Calculated properties

* Mg5ZnS2Se3Te (Pm): LDA (remark: doubtful: it includes the strain energy of another functional's geometry) excess enthalpy over a mechanical mixture of Pm Zn6S2Se3Te and Pm Mg6S2Se3Te 17.79 meV/atom